Simulation summary

Q: What does DFT (LDA) give for B1 aluminum nitride ([110] axis strained by -3%, remaining dimensions unchanged)?
A: The hole effective mass (harmonic mean over directions) is 0.639 mₑ, the ΔE vs. the undeformed cell is 15.87 meV atom⁻¹ and the uniaxial stress σ (positive in tension) is -21.84 GPa.

Task: estimate the WC result for Ta3HfO8 [I4/mmm] (remark: doubtful: it includes the strain energy of another functional's geometry).
Answer: E_f -2.9 eV/atom

Task: estimate the rev-vdW-DF2 result for InB3N4 [Imm2].
Answer: average volume per atom 11 Å³/atom

Task: estimate the DFT-HSE06 result for Hg3 Se4 Sn1 [No. 121] (uniaxial [100] strain of -1%).
Answer: cell length c 12.67 angstrom, D_calc 6.812 g cm⁻³, mean NN distance 2.712 angstrom, shortest Sn–neighbor distance in the first coordination shell 2.878 angstrom, longest Sn bond length in the first coordination shell 2.878 angstrom and mean transverse strain ε_trans 0.416 %

Q: What does DFT-HSE06 give for Al1 Fe1 Ge1 [No. 107] (remark: without LO-TO splitting)?
A: The maximum zone-center phonon frequency (no LO-TO splitting) is 406 cm-1.

Q: What does OFR2 give for Co3 Mo1 Nb2 [No. 166]?
A: The calculated bandgap is 0.0 eV.

Task: estimate the DFT-HSE06 result for Cu1 Ge2 Mn1 Sr1 [No. 119] ([001] axis strained by +3%, remaining dimensions unchanged).
Answer: near-Fermi-level density of states (DOS, window half-width ≈ 0.2 eV) 0.240 states/eV per atom, electron spin polarization in an energy window around E_F 17.46 % and largest atomic spin magnetic moment 4.314 μB

Task: estimate the DFT-r2SCAN result for K2 La1 Nb5 O15 [No. 127].
Answer: hole effective mass (harmonic mean over directions) 2.165 mₑ

Q: What does DFT-PBEsol give for Co1 Fe4 Sb4 [No. 87]?
A: The near-Fermi-level density of states (DOS, window half-width ≈ 0.2 eV) is 1.110 states/eV per atom, the electron spin polarization in an energy window around E_F is -33.60 % and the largest atomic spin magnetic moment is 1.852 μB.

Task: estimate the BEEF-vdW result for As1 B1 Ga1 P1 [No. 160].
Answer: elastic stiffness constant C13 35.45 GPa, elastic stiffness constant C33 230.6 GPa, elastic stiffness constant C44 62.73 GPa, Poisson's ratio (Hill) 0.194, Vickers hardness (empirical model) 10.59 GPa and isotropic aggregate V_P 6.463 km s⁻¹

Q: What does r²SCAN+D3(BJ) give for C₅H₄N₂O₃S₂ [No. 2] (at p = 2 GPa) (remark: doubtful: the cell isn't fully relaxed)?
A: The calculated bandgap is 2.1 eV.

Task: estimate the DFT-PBEsol result for Br1 F3 Pd1 Tl2 [No. 38] (shear strain of +4.5% between the [001] and [100] directions).
Answer: calculated bandgap 1.0 eV